Simulation summary

crystal, case, method, remark, result
reaction Al(CH3CH(CH2)CH3)(Cp)* → Al(Cp)* + CH3CH(CH2)CH3* on Al-terminated RuAl(100), -, harmonic transition-state theory on r²SCAN+rVV10//rev-vdW-DF2, the same calculation in rev-vdW-DF2 missed its lab check on barriers; the saddle has no imaginary mode on a rigid slab, "log10 of the forward rate coefficient in s⁻¹ at 200 °C 5.0; log10 of the forward rate coefficient in s⁻¹ at 300 °C 6.5; log10 of the forward rate coefficient in s⁻¹ at 400 °C 7.6; log10(k_rev/s⁻¹) at 300 °C, per site at unit coverages 10.3"
formation of MoNCl₃* and HCl* from MoNCl₄* and H* on the (001) facet of β-Mo₂N terminated by both molybdenum and nitrogen, -, harmonic transition-state theory on rev-vdW-DF2, "this method missed its lab check on barriers; the saddle is only one stage's, and another may be higher; DFT didn't follow the whole path; the saddle is mainly another motion than the bond's breaking", "log10 of the forward rate constant in site⁻¹ s⁻¹ at 200 °C and unit coverages -13.2; log10 of the forward rate constant in site⁻¹ s⁻¹ at 300 °C and unit coverages -8.5; log10 of the forward rate constant in site⁻¹ s⁻¹ at 400 °C and unit coverages -5.2; log10(k_rev/s⁻¹) at 300 °C, per site at unit coverages -1.3"
dissociation of adsorbed CNH₂ into adsorbed CNH and H on Ru(0001), -, harmonic transition-state theory on r²SCAN+rVV10//rev-vdW-DF2, the same calculation in rev-vdW-DF2 missed its lab check on barriers, "log10 of the forward rate coefficient in s⁻¹ at 200 °C 2.2; log10 of the forward rate coefficient in s⁻¹ at 300 °C 4.2; log10 of the forward rate coefficient in s⁻¹ at 400 °C 5.6; log10(k_rev/s⁻¹) at 300 °C, per site at unit coverages 3.7"
the reaction CH3NCH2* → CH3NCH* + H* on Mo(111), -, harmonic transition-state theory on RPBE//rev-vdW-DF2, -, "log10 of the forward rate coefficient in s⁻¹ at 200 °C 9.3; log10 of the forward rate coefficient in s⁻¹ at 300 °C 10.1; log10 of the forward rate coefficient in s⁻¹ at 400 °C 10.6; log10(k_rev/s⁻¹) at 300 °C, per site at unit coverages 8.3; log10 of the reactive sticking coefficient at 300 °C 0.0"
the reaction Al(CH3)2ClI* → Al(CH3)2Cl* + I* on Al-terminated θ-CuAl2(001) precovered with 8.2 Cl per nm², 1.46 nm² cell, harmonic transition-state theory on r²SCAN+rVV10//rev-vdW-DF2, "the same calculation in rev-vdW-DF2 missed its lab check on clean surfaces' barriers; the surface itself rearranges; the layer rearranges into a higher form than its reference, and a lower one may exist; only an estimate, as no saddle converged", "log10 of the forward rate coefficient in s⁻¹ at 200 °C 9.6; log10 of the forward rate coefficient in s⁻¹ at 300 °C 10.2; log10 of the forward rate coefficient in s⁻¹ at 400 °C 10.7; log10(k_rev/s⁻¹) at 300 °C, per site at unit coverages 10.3"
the reaction AlFI2* → AlI2* + F* on Al/Co-terminated CoAl(110), -, harmonic transition-state theory on r²SCAN+rVV10//rev-vdW-DF2, "the same calculation in rev-vdW-DF2 missed its lab check on barriers; an adsorbate has partly split; the energy of spin polarization is rev-vdW-DF2's; the barrier may be too low, as DFT didn't follow the whole path; the slab's lower magnetic state isn't used", log10 of the forward rate coefficient in s⁻¹ at 200 °C -8.3; log10 of the forward rate coefficient in s⁻¹ at 300 °C -4.5; log10 of the forward rate coefficient in s⁻¹ at 400 °C -1.9
"Ir(111) surface reaction step Zn(C₂H₅)(s) + IrF₆(s) → Zn(C₂H₅)F(s) + IrF₅(s), with (s) denoting an adsorbed surface species", -, harmonic transition-state theory on rev-vdW-DF2, this method missed its lab check on barriers; a lower minimum lies just before the saddle, log10 of the forward rate constant in site⁻¹ s⁻¹ at 200 °C and unit coverages 5.7; log10 of the forward rate constant in site⁻¹ s⁻¹ at 300 °C and unit coverages 7.0; log10 of the forward rate constant in site⁻¹ s⁻¹ at 400 °C and unit coverages 7.9
surface reaction P(CH₃)₃_ads → P(CH₃)₂_ads + CH₃_ads over Cu(111), -, harmonic transition-state theory on r²SCAN+rVV10//rev-vdW-DF2, the same calculation in rev-vdW-DF2 missed its lab check on barriers, "log10 of the forward rate coefficient in s⁻¹ at 200 °C -4.4; log10 of the forward rate coefficient in s⁻¹ at 300 °C -1.4; log10 of the forward rate coefficient in s⁻¹ at 400 °C 0.8; log10(k_rev/s⁻¹) at 300 °C, per site at unit coverages 3.1; log10 of the reactive sticking coefficient at 300 °C -2.9"
dissociation of adsorbed cyclo[CCH₂CH₂CH(O)CHCH₂CH₂CH] into cyclo[CCH(O)CH₂CH₂CCHCH₂CH₂]* and H* on Rh(111), -, harmonic transition-state theory on optB88-vdW//rev-vdW-DF2, the same calculation in rev-vdW-DF2 missed its lab check on barriers, "log10 of the forward rate coefficient in s⁻¹ at 200 °C 11.5; log10 of the forward rate coefficient in s⁻¹ at 300 °C 11.8; log10 of the forward rate coefficient in s⁻¹ at 400 °C 12.0; log10(k_rev/s⁻¹) at 300 °C, per site at unit coverages 7.9"
H transfer from adsorbed CHCHCHCHC to the Ni/Si-terminated NiSi(010) surface (unit cell with b < a < c) to give CCHCHCHC* and H*, -, harmonic transition-state theory on rev-vdW-DF2, this method missed its lab check on barriers; the surface itself rearranges, "log10 of the forward rate coefficient in s⁻¹ at 200 °C 0.9; log10 of the forward rate coefficient in s⁻¹ at 300 °C 3.2; log10 of the forward rate coefficient in s⁻¹ at 400 °C 4.8; log10(k_rev/s⁻¹) at 300 °C, per site at unit coverages 9.2"
the reaction CCCCC* → CCCC* + C* on Al/Rh-terminated RhAl(110), -, harmonic transition-state theory on r²SCAN+rVV10//rev-vdW-DF2, the same calculation in rev-vdW-DF2 missed its lab check on barriers, "log10 of the forward rate coefficient in s⁻¹ at 200 °C -9.5; log10 of the forward rate coefficient in s⁻¹ at 300 °C -5.7; log10 of the forward rate coefficient in s⁻¹ at 400 °C -3.0; log10(k_rev/s⁻¹) at 300 °C, per site at unit coverages 1.7"
reaction tmeda* + O* → CH3N(CH3)CH2CHN(CH3)CH3* + OH* on Ni(111), tmeda: tetramethylethylenediamine, harmonic transition-state theory on r²SCAN+rVV10//rev-vdW-DF2, the same calculation in rev-vdW-DF2 missed its lab check on barriers, "log10 of the forward rate constant in site⁻¹ s⁻¹ at 200 °C and unit coverages 1.3; log10 of the forward rate constant in site⁻¹ s⁻¹ at 300 °C and unit coverages 3.3; log10 of the forward rate constant in site⁻¹ s⁻¹ at 400 °C and unit coverages 4.7; log10(k_rev/s⁻¹) at 300 °C, per site at unit coverages 1.1"
the reaction AlCl3I* → AlCl2I* + Cl* on Al-terminated γ-TiAl(110), -, harmonic transition-state theory on optB88-vdW//rev-vdW-DF2, "the same calculation in rev-vdW-DF2 missed its lab check on barriers; only an estimate, as no saddle converged", "log10 of the forward rate coefficient in s⁻¹ at 200 °C 5.1; log10 of the forward rate coefficient in s⁻¹ at 300 °C 6.3; log10 of the forward rate coefficient in s⁻¹ at 400 °C 7.2; log10(k_rev/s⁻¹) at 300 °C, per site at unit coverages 2.9"
N–O bond cleavage (NO* → N* + O*) on Si-terminated C49-TiSi₂(021) in the a < c < b axis setting, -, harmonic transition-state theory on RPBE//rev-vdW-DF2, the surface itself rearranges, "log10 of the forward rate coefficient in s⁻¹ at 200 °C 12.5; log10 of the forward rate coefficient in s⁻¹ at 300 °C 12.6; log10 of the forward rate coefficient in s⁻¹ at 400 °C 12.7; log10(k_rev/s⁻¹) at 300 °C, per site at unit coverages -16.4"
H scission step SiH₃OC(CH₃)(CHC(CH₃)(O))* → SiH₂OC(CH₃)(CHC(CH₃)(O))* + H* on the Co/Si termination of CoSi(100), -, harmonic transition-state theory on RPBE//rev-vdW-DF2, "a lower, chelated state may have been missed; it probably has a faster way to split", log10 of the forward rate coefficient in s⁻¹ at 200 °C 12.0; log10 of the forward rate coefficient in s⁻¹ at 300 °C 12.2; log10 of the forward rate coefficient in s⁻¹ at 400 °C 12.4
protonation of adsorbed acac by CH₃OH* to form Hacac* and CH₃O* on Co(0001), "Hacac: acetylacetone (enol), acac: acetylacetonate", harmonic transition-state theory on r²SCAN+rVV10//rev-vdW-DF2, the same calculation in rev-vdW-DF2 missed its lab check on barriers, "log10 of the forward rate constant in site⁻¹ s⁻¹ at 200 °C and unit coverages 7.5; log10 of the forward rate constant in site⁻¹ s⁻¹ at 300 °C and unit coverages 8.3; log10 of the forward rate constant in site⁻¹ s⁻¹ at 400 °C and unit coverages 8.8; log10(k_rev/s⁻¹) at 300 °C, per site at unit coverages 8.4"